Crystal	Case	Method	Remark	Binding energy (positive if bound) relative to 2 separate atoms of interstitial H 4.4 Å into the amorphous Al2O3 (Fermi level at the VBM of In0.5Ga0.5As) [eV]	Binding energy (positive if bound) relative to 2 separate atoms of interstitial H 4.4 Å into the amorphous Al2O3 (Fermi level at mid-gap of In0.5Ga0.5As) [eV]	Binding energy (positive if bound) relative to 2 separate atoms of interstitial H 4.4 Å into the amorphous Al2O3 (Fermi level at the CBM of In0.5Ga0.5As) [eV]
an O vacancy with added 2 H near the interface of Al2O3 on cation-terminated In0.5Ga0.5As(001)	0.1 Å into the In0.5Ga0.5As from interface 1, the upper cation-terminated (001) face of In0.5Ga0.5As against Al2O3	r²SCAN	one site in one model; not checked against measurements	-2.32	-2.32	-2.29